PtZnAg2 in P-6m2
functional: SevenNet-0 (machine-learned potential)
formation energy per atom: 0.0 eV atom⁻¹

yttrium monoaluminate in Imma
functional: r²SCAN+D3(BJ)-ATM
formation energy per atom: -3.7 eV atom⁻¹
experimental value: YAlO3 (perovskite, Pnma): formation enthalpy -1813.4 kJ/mol, or -3.7589 eV/atom (298 K)

RuCuBi2O6 in R3
functional: SevenNet-l3i5 (machine-learned potential)
remark: not the ground state
formation energy per atom: -1.0 eV atom⁻¹

MgYZn2Ga in I-4m2
functional: LDA
formation energy per atom: -0.4 eV atom⁻¹

TiIrCoAl in F-43m
functional: r²SCAN
formation energy per atom: -0.9 eV atom⁻¹

BaAg2SiTe2SSe in Cm
functional: GGA-PBEsol
formation energy per atom: -0.6 eV atom⁻¹

PdZnSb2 in P-3m1
functional: AM05
formation energy per atom: -0.3 eV atom⁻¹

MgRhAl in P-62m
functional: GGA-PBEsol
formation energy per atom: -0.6 eV atom⁻¹

Ti3TaSe6Te2 in P2/m
functional: r²SCAN
remark: doubtful: it includes the strain energy of another functional's geometry
formation energy per atom: -1.1 eV atom⁻¹

Ag3Au3O4 in R-3m
functional: SevenNet-l3i5 (machine-learned potential)
formation energy per atom: 0.0 eV atom⁻¹

Sr2LuPO6 in Fm-3m
functional: r²SCAN
formation energy per atom: -3.1 eV atom⁻¹

PbF3 in Fm-3m
functional: SCAN+rVV10
formation energy per atom: -2.2 eV atom⁻¹

MgCd2Zn3Se6 in Cm
functional: r²SCAN
formation energy per atom: -0.9 eV atom⁻¹

Ba2CrSbSO5 in I4mm
functional: WC
remark: doubtful: it includes the strain energy of another functional's geometry
formation energy per atom: -2.0 eV atom⁻¹

RaPtBr6 in R-3m
functional: SOGGA
formation energy per atom: -1.1 eV atom⁻¹

Mg2Cu3Ge in R-3m
functional: SG4
formation energy per atom: -0.2 eV atom⁻¹

In3NP2 in Imm2
functional: r²SCAN
formation energy per atom: -0.2 eV atom⁻¹

LaNiCuSi2 in I-4m2
functional: r²SCAN
formation energy per atom: -0.7 eV atom⁻¹

Sr2AgO4 in I4/mmm
functional: HSE06
formation energy per atom: -1.5 eV atom⁻¹

In2GaSe3 in C2/m
functional: r²SCAN+D3(BJ)
formation energy per atom: -0.6 eV atom⁻¹

TiCuIn in P63/mmc
functional: MACE-MPA-0 (machine-learned potential)
formation energy per atom: -0.1 eV atom⁻¹

Ti2MoGa2 in C2/m
functional: r²SCAN+SOC
formation energy per atom: -0.3 eV atom⁻¹

Sc6Ga2C in Fm-3m
functional: SCAN
remark: doubtful: it includes the strain energy of another functional's geometry
formation energy per atom: -0.6 eV atom⁻¹

MgYZn2Al in I-4m2
functional: HSE06
formation energy per atom: -0.3 eV atom⁻¹

Ca2GeO4 in Ama2
functional: LDA
remark: doubtful: it includes the strain energy of another functional's geometry
formation energy per atom: -2.8 eV atom⁻¹

TiW3N4 in P-6m2
functional: r²SCAN
formation energy per atom: -0.7 eV atom⁻¹

Pt2CoAl3 in P4/mmm
functional: r²SCAN
formation energy per atom: -0.8 eV atom⁻¹

RbHI2 in I4/mcm
functional: SevenNet-0 (machine-learned potential)
formation energy per atom: -0.8 eV atom⁻¹

Nb2WB6 in R-3m
functional: HSE06
formation energy per atom: -0.6 eV atom⁻¹

MgCd3Pt4In4 in P-43m
functional: r²SCAN
formation energy per atom: -0.5 eV atom⁻¹

BaMgAu2Zn in I-4m2
functional: LDA
formation energy per atom: -0.5 eV atom⁻¹

YZr3 in P-6m2
functional: GGA-PBEsol
formation energy per atom: 0.1 eV atom⁻¹